Simulation summary

When interstitial O near the interface of amorphous La2O3 on amorphous SiO2 (1.8 Å into the amorphous La2O3 from interface 1, bonded to 4 La at charge +2, bonded to 4 La at charge -2) is calculated with r2SCAN (remark: one site in one model; a metastable level in HSE06; the defect moves or rebonds away from this site; not converged with the cell's size; its depth differs with its charge; the same calculation in HSE06 missed its lab check), the (+2/+1) charge transition level above the a-La<sub>2</sub>O<sub>3</sub> VBM is 0.98 eV. When near-interfacial V_O in an amorphous La<sub>2</sub>O<sub>3</sub>/HfO<sub>2</sub> bilayer, both layers amorphous (1.2 Å into the amorphous La2O3 from interface 1, at a site bonded to 1 Hf + 3 La) is calculated with r2SCAN (remark: one site in one model; one charge is only metastable; the glass itself may hold the carrier; the same calculation in HSE06 missed its lab check), the (-1/-2) charge transition level above the a-La<sub>2</sub>O<sub>3</sub> VBM is 3.85 eV.